| Compound | Symmetry | System | Method | Remark | Result |
|---|---|---|---|---|---|
| atomic N adsorbed on hydroxylated monoclinic HfO2(001), with 7.6 bridging OH per nm² | - | coverage 0.95 per nm² | ωB97M-V//r²SCAN+rVV10 | not checked against measurements; a bond of the surface opens | adsorbate binding energy Eb (more negative = stronger binding) -1.45 eV; adsorption energy E_ads, with ½ E(N2) as the adsorbate reference 3.56 eV |
| cubic iridium (Ir) | Fm-3m, no. 225 | Si randomly substituted for Ir, concentration of 2.9 per 100 host sites | r²SCAN on PBEsol geometries | - | approximate Ir share of the projected DOS at the Fermi level 100 %; approximate Si share of the projected DOS at the Fermi level 0.0 % |
| otherwise H-passivated Si(110) surface | - | reaction AsH2C(CH3)3(g) → AsHC(CH3)3* + H* (dissociative adsorption) at two bonded surface atoms (bare Si and bare Si), 1.25 nm² supercell | r²SCAN+rVV10 | - | d(As–Si) at the TS (bond formed) 2.42 Å; d(H–Si) at the TS (bond formed) 2.07 Å; d(As–H) at the TS (bond cleaved) 1.66 Å; lower bound on the TS imaginary frequency 696 cm⁻¹ |
| dissociation of adsorbed MoOI3 into MoI3* and O* on Si-terminated Mo3Si(110) | - | - | harmonic transition-state theory on rev-vdW-DF2 | this method missed its lab check on barriers | log₁₀ of the forward rate constant kf (s⁻¹) at 200 °C 5.4; log₁₀ of the forward rate constant kf (s⁻¹) at 300 °C 6.8; log₁₀ of the forward rate constant kf (s⁻¹) at 400 °C 7.8; common logarithm of the rate constant of the back reaction in s⁻¹ per site, at 300 °C and unit coverages 5.3 |
| W substitutional at the S site of freestanding single-layer 2H-MoS2 | - | - | HSE06 | such values missed their lab check | transition level ε(−1/0) measured from the VBM 1.94 eV; transition level ε(−1/0) measured down from the CBM 0.28 eV; (0/-1) charge transition level relative to the vacuum level -4.44 eV |
| F-for-O substitution in amorphous Ga-Zn oxide with 1 Ga to every 5 Zn | - | O site with Ga–O = 1.82 Å and Zn–O = 1.94, 2.07, 2.11 Å before defect formation | HSE06 | a learned potential made the glass; not checked against measurements; one site in one model; the ion has left its site, so it's more like an interstitial near a neutral vacancy | transition level ε(−1/+1) measured down from the CBM -0.55 eV |
| FeB-type hafnium monosilicide | - | - | HSE06 | not checked against measurements | ballistic conductance per unit area across the (001) plane 0.211 ×10¹⁵ S/m²; ballistic conductance per unit area across the (100) plane 0.223 ×10¹⁵ S/m²; ballistic conductance per unit area across the (010) plane 0.240 ×10¹⁵ S/m²; ballistic conductance per unit area across the (110) plane 0.233 ×10¹⁵ S/m²; ballistic conductance per unit area across the (101) plane 0.220 ×10¹⁵ S/m²; ballistic conductance per unit area across the (011) plane 0.235 ×10¹⁵ S/m² |
| surface reaction CH2CHCH2(ads) + O(ads) → CH2CHCH(ads) + OH(ads) on Mo(110) | - | - | optB88-vdW//rev-vdW-DF2 | the same calculation in rev-vdW-DF2 missed its lab check | energy barrier measured from the isolated adsorbed reactants 1.43 eV |
| gas-phase reaction MoOCl3 → MoCl3 + O | - | - | ωB97M-V//PBE0-D3(BJ) | not checked against measurements | DH_298 (bond dissociation enthalpy) 565.7 kJ/mol; Gibbs free energy change of the reaction at 298 K and 1 bar 527 kJ/mol; Gibbs free energy change of the reaction at 500 K and 1 bar 500 kJ/mol; Gibbs free energy change of the reaction at 700 K and 1 bar 473 kJ/mol |
| the midpoint of the slip by 1/3[1-100] on (0001) in a random hcp Ti0.5Zr0.5 alloy | - | without segregation | r2SCAN | rough | fault-normal dilatation 0.06 Å |
| 4H-SiC(000-1) with single-bilayer steps and hydrogen passivation everywhere but the reaction site | - | reaction SiCl3CH3(g) → SiCl2CH3* + Cl* (dissociative adsorption; SiCl2CH3 goes to the C atom and Cl to the Si atom) at an atom of a step's edge and the lower terrace's nearest (bare Si and bare C), 2.62 nm² supercell | r²SCAN+rVV10 | - | zero-point vibrational contribution to the activation energy out of the adsorbed precursor state 0.02 eV; difference in zero-point energy between the transition state and the separated reactants 0.04 eV; ZPE correction to the adsorption energy of the unreacted adsorbed state 0.02 eV; change in zero-point energy from the separated reactants to the product 0.07 eV |
| SiBrI adsorbate on a Sc/Si-terminated ScSi(010) slab (bulk axes c < a < b) | - | - | optB88-vdW//rev-vdW-DF2 | the same calculation in rev-vdW-DF2 missed its lab check; some starts fell apart, so it may be short-lived | E_form using HBr, SiH4, HI and H2 gases as references -3.43 eV |
| α-cristobalite SiO2(101) with 4.9 single silanols per nm² | - | reaction O-H* + Si(nPr)(OMe)3 → O-Si(OMe)3* + C3H8 (first ligand exchange), 1.63 nm² cell | ωB97M-V//r²SCAN+rVV10 | r2SCAN+rVV10 missed its lab check on barriers; a higher saddle may lie on the way | activation energy from the adsorbed state 2.23 eV; ETS relative to separated reactants 1.07 eV; Ea,rev (from adsorbed products) 3.17 eV |
| amorphous In-Ga mixed oxide with a molar In-to-Ga ratio of 1:2 | - | Ga atom (bonded to 5 O at 1.84 to 2.27 Å), quenched structure 1, no defects | HSE06 on r²SCAN geometries | such values missed their lab check; a learned potential made the glass | ⁷¹Ga quadrupolar coupling constant C_Q 16.5 MHz |
| bond-breaking step that turns adsorbed AlH2F into adsorbed AlH2 plus fluorine adatom on Al/Rh-terminated RhAl(110) | - | - | harmonic transition-state theory on RPBE//rev-vdW-DF2 | the saddle has no imaginary mode on a rigid slab | log₁₀ of the forward rate constant kf (s⁻¹) at 200 °C -4.7; log₁₀ of the forward rate constant kf (s⁻¹) at 300 °C -1.8; log₁₀ of the forward rate constant kf (s⁻¹) at 400 °C 0.2; common logarithm of the rate constant of the back reaction in s⁻¹ per site, at 300 °C and unit coverages 8.8; log10 of the reactive uptake coefficient per gas-surface collision at T = 300 °C 0.0 |
| a free-standing (001) film of 8 cation layers cut from polar orthorhombic (Pca21) ZrO2 | - | polar axis c, with 2 H2O taken up on each face per 27 Å² cell, faces named by its polarization as cut | r²SCAN+rVV10 | not checked against measurements; the film left that phase as it relaxed, and what it became depends on the search | cation sublattice layer spacing L7–L8 (L1 at the positive face of the polarization P) 2.833 Å |
| TaC | Fm-3m | randomly placed W atoms on Ta sites, 2.9 per 100 lattice sites, or 6% of the Ta sites | PBEsol | - | density of states at the Fermi level 0.33 states/(eV atom) |
| an isolated pair of neutral Mn and Hg atoms | - | lowest electronic state found | scalar-relativistic r²SCAN | - | HOMO eigenvalue at an interatomic distance of 1.3 Å -4.16 eV; HOMO eigenvalue at an interatomic distance of 1.4 Å -3.71 eV; HOMO eigenvalue at an interatomic distance of 1.5 Å -3.96 eV; HOMO eigenvalue at an interatomic distance of 1.6 Å -3.55 eV; HOMO eigenvalue at an interatomic distance of 1.8 Å -3.36 eV; HOMO eigenvalue at an interatomic distance of 2 Å -3.19 eV |
| CHCHC(CHC)CHC(a) → CCHC(CHC)CHC(a) + H(a) on the Co(0001) facet | - | - | rev-vdW-DF2 | - | d(C–H) at the transition state for the bond being cleaved 1.65 Å; ν_imag of the transition state (magnitude, slab frozen) 758 cm⁻¹; Bader charge on the adsorbate in the transition state (net) -1.65 e; ZPE correction to Ea,fwd -0.13 eV |
| one Pd atom on free-standing pristine monolayer 1H-WSe2, at 4% biaxial tension | - | - | RPBE on r²SCAN+rVV10 geometries | not checked against measurements | penetration barrier through the sheet from the landing site 2.59 eV |
| gas-phase reaction AlH3(NMe3) → AlH2(NMe3) + H | - | - | a collision-limit estimate on ωB97M-V//PBE0-D3(BJ) | not checked against measurements | upper bound on log10(k∞/s⁻¹) at 200 °C -24.8; upper bound on log10(k∞/s⁻¹) at 300 °C -17.5; upper bound on log10(k∞/s⁻¹) at 400 °C -12.3 |
| TiN | Fm-3m | Si migration by the vacancy mechanism, on Ti's site, paired with a vacancy of Ti | PBEsol on r²SCAN geometries | the same calculation in r2SCAN missed its lab check | Ea for diffusion at constant cv 3.50 eV |
| MgCuSn | F-43m | averaged over orientations, single crystal with fully diffuse surfaces | PBEsol + a Boltzmann size-effect model | not checked against measurements; its bulk resistivity comes from a calculation that missed its lab check | square-wire resistivity at 295 K and 5 nm linewidth 25.9 μΩ·cm; square-wire resistivity at 295 K and 10 nm linewidth 15.7 μΩ·cm; square-wire resistivity at 295 K and 20 nm linewidth 10.5 μΩ·cm; square-wire resistivity at 295 K and 50 nm linewidth 7.32 μΩ·cm |
| amorphous In2O3 | - | O atom (bonded to 3 In; 3.42 Å from the defect) at interstitial H (charge +1; as a hydroxyl; nearest metals In at 2.5 Å, In at 2.6 Å, In at 2.7 Å, In at 2.8 Å and In at 3.0 Å) | HSE06 on r²SCAN geometries | such values missed their lab check; a learned potential made the glass | electric quadrupole coupling constant C_Q of the O-17 nucleus 5.90 MHz |